monoclinic ZrO2 in P21/c, C on O's site, on the O site with 3 Zr neighbours at a mean 2.09 Å, net spin 1 μB at charge +5 and 0 μB at charge +4, in a metastable form at charge +5 by HISS (remark: it has rearranged away from the named sites; one charge is never the lowest (negative U); one vibration describes it poorly; such values missed their lab check) → Huang Rhys factor (charge +5, from the geometry of charge +4) 28, effective phonon energy (charge +5, along the +5/+4 configuration coordinate) 85 meV, Huang Rhys factor (charge +4, from the geometry of charge +5) 38, effective phonon energy (charge +4, along the +5/+4 configuration coordinate) 45 meV, emission width at 0 K (electron capture at charge +5) 0.47 eV
quartz (SiO₂) in #154, Hᵢ–Vac_O center, net spin 0 μB at charge +1 and 1 μB at charge 0 by HISS (remark: one charge is never the lowest (negative U); one vibration describes it poorly; from an extrapolated curve; such values missed their lab check) → Huang Rhys factor (charge 0, from the geometry of charge +1) 220
monoclinic HfO₂ in #14, Lu_Hf–In_Hf center, net spin 0 μB at charge 0 and 1 μB at charge -1 by r²SCAN (remark: one charge is never the lowest (negative U); one vibration describes it poorly; from an extrapolated curve; such values missed their lab check) → Huang Rhys factor (charge 0, from the geometry of charge -1) 41